Computed values

r2SCAN+rVV10 gives the reaction C5H7N2* + H2 → IMe + H* at a full inhibitor layer of 1,3-dimethylimidazol-2-ylidene (bound by IMe → C5H7N2* + ½ H2; 3.4 per nm²) on bare Cu(111) surface (1.48 nm² cell) (remark: this method missed its lab check on layers' densities and losses; a higher saddle may lie on the way) an activation barrier (from the adsorbed state) of 0.76 eV, a transition-state energy (relative to the separated reactants) of 0.70 eV and a largest barrier from a minimum on the path itself of 0.98 eV.
r2SCAN+rVV10 predicts that the reaction Mo(CO)3(cht·H)* + H2 → Mo(CO)2(cht·H)(H2)* + CO on amorphous WO3 with 4.1 OH per nm² (a model of tungsten's native oxide), carrying the product of O-H* + Mo(cht)(CO)3 → O-Mo(CO)3(cht·H)* (1.46 nm² cell) (remark: not checked against measurements; one patch of a glass that a learned potential made; the precursor's own reaction is doubtful) has an activation barrier (from the adsorbed state) of 1.47 eV, a transition-state energy (relative to the separated reactants) of 1.38 eV and a reaction energy (from the separated reactants to the separated products) of 0.92 eV.
r2SCAN+rVV10 predicts that the reaction Hf(MeCp)2Me2 → Hf(MeCp)2Me* + Me* (Hf(MeCp)2Me2 = dimethylbis(methylcyclopentadienyl)hafnium) on bare Mo(110) surface (1.12 nm² cell) (remark: this method missed its lab check on barriers; from a constrained structure, not a true saddle; the adsorbed molecule has a nearly broken bond) has an activation barrier (from the adsorbed state) of 1.01 eV.
HSE06-D3(BJ)//r2SCAN+rVV10 gives the reaction Ru(C6H6)(chd) → Ru(C6H6)* + chd (Ru(C6H6)(chd) = (benzene)(1,3-cyclohexadiene)ruthenium) on hydroxylated m-ZrO2(-111) with 4.5 bridging OH/nm² (1.33 nm² cell) (remark: r2SCAN+rVV10 missed its lab check on barriers; a lower path may exist) an activation barrier (from the adsorbed state) of 2.07 eV and a transition-state energy (relative to the separated reactants) of 0.87 eV.